BaCrO4 (I4_1/amd, #141), (110) surface plane, 8.3-Å-thick slab
functional: r2SCAN
CBM depth below vacuum: 4.46 eV

BaSi2, (010)-cut slab, thickness t ≈ 8 Å
functional: SCAN+rVV10
CBM depth below vacuum: 3.53 eV

La2STe2 (Cmc2_1, #36), (010) surface plane, 8.8-Å-thick slab
functional: vdW-DF3-opt1
CBM depth below vacuum: 2.89 eV

AgCl (R3m, #160), (11-20) surface plane, 4.2-Å-thick slab
functional: HISS
CBM depth below vacuum: 3.36 eV
measured: AgCl (Fm-3m): electron affinity 3 eV

PbSe (P6_3/mmc, #194), (11-20) surface plane, 8.4-Å-thick slab
functional: PBEsol
CBM depth below vacuum: 3.81 eV
measured: PbSe (Fm-3m): electron affinity 4.2 eV

MgCd2Zn2S5 (Cm, #8), (010) surface plane, 3.9-Å-thick slab
functional: r2SCAN
CBM depth below vacuum: 3.35 eV

LaSe2 (P2_1/c, #14), (001) surface plane, 4.2-Å-thick slab
functional: HISS+SOC
CBM depth below vacuum: 3.36 eV

ZrI2, nanosheet
functional: r²SCAN+D3(BJ)-ATM
CBM depth below vacuum: 3.78 eV

K2TlVSe4 (I-42m, #121), (001) surface plane, 19.1-Å-thick slab
functional: PBEsol
CBM depth below vacuum: 4.49 eV

CsHg2GaSe4 (I222, #23), (001) surface plane, 4.6-Å-thick slab
functional: LDA
CBM depth below vacuum: 3.50 eV

BaSe3 (Cmcm), (001) surface, 14.6 Å film
functional: r²SCAN+D4
CBM depth below vacuum: 3.82 eV

wolframite-type GaTaO4, (010) surface plane, 16.7-Å-thick slab
functional: SOGGA
CBM depth below vacuum: 4.18 eV

Ag2SnSSe2 (Cmc2_1, #36), (010) surface plane, 7.2-Å-thick slab
functional: rMS-RPBEl
CBM depth below vacuum: 4.35 eV

Cu2GeS3 (Imm2, #44), (100) surface plane, 5.6-Å-thick slab
functional: r²SCAN+SOC
CBM depth below vacuum: 5.06 eV

SnHg3S4 (I-42m, #121), (100) surface plane, 12.0-Å-thick slab
functional: PBEsol
CBM depth below vacuum: 4.32 eV

Sr2Sn3O8 (C2/m, #12), (110) surface plane, 16.7-Å-thick slab
functional: PBEsol
CBM depth below vacuum: 3.54 eV